Simulation summary

DFT-HSE06 run on ZnTiSi (No. 63) finished: volume per atom = 15.0 A^3/atom
DFT-HSE06 run on ordered LaRuGe0.5Si0.5 (No. 99), P = 6 GPa finished: volume per atom = 20.3 A^3/atom
DFT-PBEsol run on IrRbAgKH6 (No. 216) finished: ΔE_f = -0.09 eV per atom
r2SCAN+D3(BJ)-ATM run on Al4SiC4 (P63mc), +0.75% uniaxial strain along [11-20] finished: E_strain = 0.662 meV/atom, axial stress under uniaxial loading (tensile positive) = 2.535 GPa
TM run on AgSr2As (No. 166) finished: ΔE_f = -0.59 eV per atom
PET-OMat-S (machine-learned potential) run on Ca2OTe (No. 129) (remark: without LO-TO splitting) finished: ω_max(Γ) = 402 cm-1
r2SCANh run on ordered Cd0.5Zn0.5O (No. 194) finished: volume per atom = 15.1 A^3/atom
GFN1-xTB (tight binding) run on Al4NP3 (No. 38) finished: volume per atom = 19.4 A^3/atom